Computed values

[r2SCAN meta-GGA] Ge (Fd-3m) with Sn on 0.463% of the Ge sites (2.0×10²⁰ cm⁻³), periodic array of neutral dopants, at the undoped r2SCAN lattice, no spin-orbit coupling, conduction band edge taken at L (remark: not checked against measurements): shift of the valence band edge on doping (aligned at the host's cores) = 0.006 eV, spectral weight kept by the valence band edge = 100 %, share of the valence band edge on Sn = 0.7 %, shift of the conduction band edge on doping (aligned at the host's cores) = 0.006 eV, spectral weight kept by the conduction band edge = 100 %, share of the conduction band edge on Sn = 0.4 %
[TASK on r2SCAN geometries] GaN in the P63mc structure containing 9.2×10²⁰ tin impurities per cubic centimeter on 2.08% of the gallium lattice positions, periodic dopants in charge state q = 0, undoped lattice parameters from r2SCAN, w/o SOC (remark: not checked against measurements): shift of the valence band edge on doping (aligned at the host's cores) = -0.036 eV, spectral weight kept by the valence band edge = 99 %, share of the valence band edge on Sn = 0.2 %, shift of the conduction band edge on doping (aligned at the host's cores) = -0.166 eV, spectral weight kept by the conduction band edge = 97 %, share of the conduction band edge on Sn = 3.3 %
[HSE06 on r2SCAN geometries] In2O3:Ta (Ia-3, 6.25% of In sites, [Ta] = 1.9×10²¹ cm⁻³), periodically repeated neutral dopants, site with 6 O neighbors and point symmetry 2, r2SCAN lattice constants of the pristine host, no SOC (remark: not checked against measurements; another form is close in energy, and other methods may prefer it): shift of the valence band edge on doping (aligned at the host's cores) = -0.190 eV, spectral weight kept by the valence band edge = 84 %, share of the valence band edge on Ta = 0.2 %, shift of the conduction band edge on doping (aligned at the host's cores) = -0.294 eV, spectral weight kept by the conduction band edge = 98 %, share of the conduction band edge on Ta = 1.4 %
[LAK on r2SCAN geometries] SnO2 (tetragonal, P42/mnm) with 4.17% Ce occupancy of the Sn site (1.1×10²¹ cm⁻³), periodic dopants in charge state q = 0, undoped lattice parameters from r2SCAN, w/o SOC (remark: not checked against measurements): shift of the valence band edge on doping (aligned at the host's cores) = -0.010 eV, spectral weight kept by the valence band edge = 98 %, share of the valence band edge on Ce = 0.0 %, shift of the conduction band edge on doping (aligned at the host's cores) = 0.245 eV, spectral weight kept by the conduction band edge = 90 %, share of the conduction band edge on Ce = 0.3 %
[r2SCAN on r2SCAN+rVV10 geometries] 2H-WS2 (P63/mmc) with Nb on 3.12% of the W sites (5.7×10²⁰ cm⁻³), bulk layered crystal, periodic array of neutral dopants, at the undoped r2SCAN+rVV10 lattice, no spin-orbit coupling (remark: not checked against measurements): shift of the valence band edge on doping (aligned at the host's cores) = 0.061 eV, spectral weight kept by the valence band edge = 97 %, share of the valence band edge on Nb = 3.0 %, shift of the conduction band edge on doping (aligned at the host's cores) = 0.027 eV, spectral weight kept by the conduction band edge = 98 %, share of the conduction band edge on Nb = 0.7 %
[r2SCAN meta-GGA] beryllium-doped GaAs (F-43m) with a dopant concentration of 6.9×10²⁰ atoms/cm³ (3.12% of the gallium replaced), periodic dopants in charge state q = 0, undoped lattice parameters from r2SCAN, w/o SOC (remark: not checked against measurements): shift of the valence band edge on doping (aligned at the host's cores) = 0.045 eV, spectral weight kept by the valence band edge = 99 %, share of the valence band edge on Be = 0.5 %, shift of the conduction band edge on doping (aligned at the host's cores) = 0.076 eV, spectral weight kept by the conduction band edge = 97 %, share of the conduction band edge on Be = 0.5 %
[TASK on r2SCAN geometries] 3C-SiC (space group F-43m) doped with 3.0×10²¹ cm⁻³ Te occupying 6.25% of the Si sites, periodic dopants in charge state q = 0, undoped lattice parameters from r2SCAN, w/o SOC (remark: not checked against measurements): shift of the valence band edge on doping (aligned at the host's cores) = -0.215 eV, spectral weight kept by the valence band edge = 97 %, share of the valence band edge on Te = 1.7 %, shift of the conduction band edge on doping (aligned at the host's cores) = -0.457 eV, spectral weight kept by the conduction band edge = 97 %, share of the conduction band edge on Te = 18 %
[r2SCAN meta-GGA] oxygen-doped GaAs (F-43m) with a dopant concentration of 3.4×10²⁰ atoms/cm³ (1.56% of the arsenic replaced), periodic dopants in charge state q = 0, undoped lattice parameters from r2SCAN, w/o SOC (remark: not checked against measurements): shift of the valence band edge on doping (aligned at the host's cores) = -0.035 eV, spectral weight kept by the valence band edge = 95 %, share of the valence band edge on O = 0.5 %
[HSE06 on r2SCAN geometries] Si3Ge (P-4m2) at a substitutional Bi doping level of 1.5×10²¹/cm³ (12.5% of Ge positions), ordered alloy, neutral dopants in a periodic supercell, undoped r2SCAN lattice parameters, without SOC (remark: not checked against measurements): shift of the valence band edge on doping (aligned at the host's cores) = -0.043 eV, spectral weight kept by the valence band edge = 98 %, share of the valence band edge on Bi = 6.0 %, shift of the conduction band edge on doping (aligned at the host's cores) = -0.449 eV, spectral weight kept by the conduction band edge = 83 %, share of the conduction band edge on Bi = 13 %
[TASK on r2SCAN geometries] F-doped β-Ga2O3 (C2/m, 2.78% of O sites substituted, 1.6×10²¹ cm⁻³), ordered neutral dopants, 3 Ga neighbors (1 tetrahedral), undoped-host lattice (r2SCAN), site sym. m, w/o SOC (remark: not checked against measurements; another form is close in energy, and other methods may prefer it): shift of the valence band edge on doping (aligned at the host's cores) = -0.048 eV, spectral weight kept by the valence band edge = 93 %, share of the valence band edge on F = 0.1 %, shift of the conduction band edge on doping (aligned at the host's cores) = -0.166 eV, spectral weight kept by the conduction band edge = 99 %, share of the conduction band edge on F = 0.8 %
[r2SCAN meta-GGA] diamond-cubic Si (Fd-3m) with 3.12% of its atoms replaced by Sn (1.5×10²¹ cm⁻³), periodic dopants in charge state q = 0, undoped lattice parameters from r2SCAN, w/o SOC (remark: not checked against measurements): shift of the valence band edge on doping (aligned at the host's cores) = 0.065 eV, spectral weight kept by the valence band edge = 96 %, share of the valence band edge on Sn = 8.0 %, shift of the conduction band edge on doping (aligned at the host's cores) = 0.002 eV, spectral weight kept by the conduction band edge = 98 %, share of the conduction band edge on Sn = 4.8 %
[TASK on r2SCAN geometries] InGaZnO4 (R3m) with Sn on 6.25% of the Ga sites (7.7×10²⁰ cm⁻³), crystal with Ga and Zn in separate layers, periodic array of neutral dopants, at the undoped r2SCAN lattice, no spin-orbit coupling (remark: not checked against measurements): shift of the valence band edge on doping (aligned at the host's cores) = -0.020 eV, spectral weight kept by the valence band edge = 97 %, share of the valence band edge on Sn = 0.0 %, shift of the conduction band edge on doping (aligned at the host's cores) = -0.171 eV, spectral weight kept by the conduction band edge = 97 %, share of the conduction band edge on Sn = 4.3 %